Computed values

| compound | system | theory | remark | (+1/-1) charge transition level above the VBM of monoclinic HfO2 [eV] |
|---|---|---|---|---|
| O vacancy plus H close to the interface between monoclinic-phase HfO2(001) and amorphous SiO2 | z = 0.6 Å into amorphous SiO2, with z = 0 at interface 1 | HSE06 | one site in one model; its rebonding leaves an atom further out short of a bond; this method missed its lab check | 4.80 |